## 4H-carborundum, fluorine–carbon defect pair (Fᵢ–Cᵢ), 4H polytype, charge -2, spin 1/2, about Cs symmetry, nucleus: C with 4 Si at 1.84 to 1.90 Å, 2.64 Å from the atom with the most spin, mean of 2 alike
r2SCAN on HSE06 geometries results
Voronoi spin population of the atom: 0.057 electrons